[r²SCAN] HfTiTaPd (space group P4mm), (110) surface, 6.8 Å film: E_vac − EF = 4.22 eV
[GGA-PBEsol] MoMn₂Al, slab cut parallel to the (110) plane, ~8 Å thick, outermost Al replaced by Sn: E_vac − EF = 4.44 eV
[r²SCAN] Ti₂Cr (101) (space group I4/mmm), 11.6 Å slab: E_vac − EF = 3.47 eV
[r²SCAN] Mo3Ge2Si4 (space group I4/mmm), (001) surface, 11.9 Å film: E_vac − EF = 4.62 eV
[r²SCAN] La3BiS2 (space group P-3m1), (11-20) surface, 6.4 Å film: E_vac − EF = 2.83 eV
[LDA] TiV3C2P2 (space group P3m1), (11-20) surface, 4.6 Å film: E_vac − EF = 4.73 eV
[r2SCAN+SOC] Au₄Si (001) (space group C222₁), 7.8 Å slab (remark: doubtful): E_vac − EF = 4.98 eV
[GGA-PBEsol] Ba₂SrMg (110) (space group P4/mmm), 9.2 Å slab: E_vac − EF = 2.57 eV